Computed values

1. MgZr3N (space group Pmmm), -1.2% uniaxial strain along [100]: DFT (r2SCAN) longest distance from N to its first shell of neighbours 2.241 Å, mean transverse strain 0.217 %
2. ordered Sc0.5In0.5N (space group Pmmn), at 2 GPa: DFT (r2SCAN) longest distance from N to its first shell of neighbours 2.329 Å, change in volume -0.982 %
3. ordered Y2Hf0.5Zr0.5N3 (space group C2/m), -3.6% biaxial strain in the (001) plane: DFT (r2SCAN) longest distance from N to its first shell of neighbours 2.427 Å, strain normal to the (001) plane 1.986 %
4. GeSiN2O (space group Cm), +0.5% biaxial strain in the (001) plane: DFT (r2SCAN) longest distance from N to its first shell of neighbours 1.843 Å, strain normal to the (001) plane -0.296 %